Compound  Symmetry  System  Theory  Remark  Result
Zr2AuAg  Pmmm  -  HSE06  doubtful: it relaxed to a cell whose proportions differ from the given one's by over 8%  density of states N(E) averaged over approximately E_F ± 0.2 eV 0.644 states/eV per atom; Fermi-surface average of v_F 6.388 10⁵ m/s
Ba2ZnCuP2  P-6m2  -  PBEsol  -  density of states N(E) averaged over approximately E_F ± 0.2 eV 0.547 states/eV per atom; DOS spin polarization near E_F -0.33 %; Hill shear modulus 39.86 GPa; polycrystalline Young's modulus (Hill) 98.45 GPa; elastic stiffness coefficient c11 123.0 GPa; elastic stiffness coefficient c12 40.75 GPa
Ru₂Cu  I4/mmm, #139  using the Ru₂Pt cell parameters  WC  -  density of states N(E) averaged over approximately E_F ± 0.2 eV 0.927 states/eV per atom; Fermi-surface average of v_F 4.722 10⁵ m/s
NbHgI4  C2/m  -  r2SCAN+D3(BJ)  -  density of states N(E) averaged over approximately E_F ± 0.2 eV 0.429 states/eV per atom
Al₄N₃P  P3m1, #156  -  rev-vdW-DF2  -  density of states N(E) averaged over approximately E_F ± 0.2 eV 0.052 states/eV per atom
CoMn₂Ni  P4/mmm, #123  using the CoPt₂Ni cell parameters  r2SCAN  -  density of states N(E) averaged over approximately E_F ± 0.2 eV 0.445 states/eV per atom; Fermi-surface average of v_F 4.682 10⁵ m/s; DOS spin polarization near E_F -34.52 %; maximum spin magnetic moment on a single atom 3.865 μ_B
V₂Ni  Fmmm, #69  under biaxial strain of +2% in the (010) plane, other dimensions fixed  r2SCAN-L  -  density of states N(E) averaged over approximately E_F ± 0.2 eV 1.102 states/eV per atom; Fermi-surface average of v_F 3.074 10⁵ m/s; E(ε) − E(0) 13.07 meV atom⁻¹; average in-plane normal stress (+ tensile, − compressive) 8.303 GPa
CaLaCoCu  Amm2, #38  -  AM05  -  density of states N(E) averaged over approximately E_F ± 0.2 eV 0.759 states/eV per atom
TlSnSe3  P-31m  -  PBEsol+D3(BJ)  -  density of states N(E) averaged over approximately E_F ± 0.2 eV 0.172 states/eV per atom
MoPtS2Te2  P3m1  -  HSE06  -  density of states N(E) averaged over approximately E_F ± 0.2 eV 0.384 states/eV per atom; DOS spin polarization near E_F 54.69 %; maximum spin magnetic moment on a single atom 2.166 μ_B
BaZnAl₃  I4mm, #107  -  PBEsol  -  density of states N(E) averaged over approximately E_F ± 0.2 eV 0.340 states/eV per atom; Hill shear modulus 41.24 GPa; polycrystalline Young's modulus (Hill) 99.74 GPa; elastic stiffness coefficient c11 104.3 GPa; elastic stiffness coefficient c12 20.54 GPa; elastic stiffness coefficient c13 43.77 GPa
ZnLa3O  Pm-3m  -  vdW-DF2  doubtful  density of states N(E) averaged over approximately E_F ± 0.2 eV 0.738 states/eV per atom